compound & space group & system & theory & remark & net magnetization [μB per atom] & measured \\
\hline
CrCoY2O6 & R-3 & using the La2CoCrO6 cell parameters & DFT-PBEsol & - & 0.30 & - \\
AlFe3N4 & R3m & +2.4% biaxial strain parallel to (0001) & DFT-PBEsol & - & 0.00 & - \\
Al4FeMn3 & P4/mmm & [001] axis strained uniaxially by -3% & DFT-PBEsol & - & 0.77 & - \\
Pt2NiCo2 & R3m & using the Co2NiAl2 cell parameters & AM05 & - & 0.95 & - \\
MnCoSn & I4mm & - & HISS & - & 2.00 & MnCoSn (Ni2In type, P63/mmc): saturation moment per atom 0.7 μB \\
Ga4Mn8TiTa3 & Pm-3m & using the Ta3TiMn8Al4 cell parameters & rMS-RPBEl & doubtful & 0.56 & - \\
UNCl & P4/nmm & - & DFT-r2SCAN & - & 0.67 & - \\
Au3Pd4Cr & I4/mmm & spins antiparallel between neighbouring (101) planes & DFT-r2SCAN & - & 0.00 & - \\
Mn2HfBa3O9 & P-3m1 & strained +1.5% in shear between [0001] and [11-20] & PBEsol+U & - & 0.00 & - \\
IrCo8 & I4/mmm & - & DFT-r2SCAN & - & 1.79 & - \\
VMo2TaSe8 & P3m1 & - & HSEsol & - & 0.13 & - \\
pyrochlore Ru2Y2O7 & - & (001) in-plane biaxial strain of -3%, no out-of-plane cell relaxation & DFT-HSE06 & doubtful: the run may have ended in a false, metastable or unconverged electronic or spin state & 0.00 & - \\
Sr3RuO6 & R-3 & - & DFT-PBEsol & - & 0.20 & - \\
NiMoW2 & Fm-3m & using the Ti2MoNi cell parameters & DFT-HSE06 & - & 0.00 & - \\
Ni6CrSb & P4/mmm & - & DFT-r2SCAN & doubtful: the cells may be in different spin or electronic states, so their differences needn't come from the stated change & 0.36 & - \\
PtCo6Rh & P-6m2 & - & DFT-PBEsol & - & 1.42 & - \\
Sn2InCo3 & P4mm & - & r2SCAN+rVV10 & - & 0.71 & - \\
FeLiSe2 & I-42d & - & DFT (LDA) & not the ground state & 0.23 & - \\
Sc5Mn4Pd & P4/mmm & - & DFT-PBEsol & - & 0.68 & - \\
Ga3AgFe2 & P4/mmm & FM spin arrangement & EV93 & - & 0.14 & - \\
Ni9FeNb2 & P4/mmm & using the Zr2FeNi9 cell parameters & SOGGA & - & 0.35 & - \\
Fe2La2O3S2 & I4/mmm & FM spin arrangement & DFT-HSE06 & - & 0.89 & - \\
Mo2Sr3Se7 & I4/mmm & - & TPSS & - & 0.27 & - \\
PtFeMnTi & Pmmm & [001] axis strained uniaxially by +1.2% & AM05 & - & 1.12 & - \\